Computed values

r2SCAN+rVV10 predicts that Cl₆InLi₂Tl (R3̄) has an electrons per atom (filled shells, Tl 6s) of 2.0, a band centre from the valence band top (filled shells, Tl 6s) of -2.62 eV, an electrons per atom (filled shells, Tl 6p) of 0.6, an electrons per atom (filled shells, In 5s) of 0.8, a band centre from the valence band top (filled shells, In 5s) of -6.14 eV and an electrons per atom (filled shells, In 5p) of 1.4.

r2SCAN gives V2IrB2 (Pnnm) a states at the Fermi level per eV per atom of its element (V 3d) of 0.77, a states at the Fermi level per eV per atom of its element (Ir 5d) of 0.68 and a states at the Fermi level per eV per atom of its element (B 2p) of 0.077.

r2SCAN predicts that In₅Rh₂ (C2/m) has a shear modulus of 33.5 GPa, a Young's modulus of 89.9 GPa, a Poisson ratio of 0.34, a density of 9.10 g/cm³, a hydrostatic bulk modulus of 94.5 GPa and a universal anisotropy index of 1.9.

r2SCAN+U gives CoGeMgO₄ (Imma) an energy above hull of 38 meV/atom and a density of 4.98 g/cm³.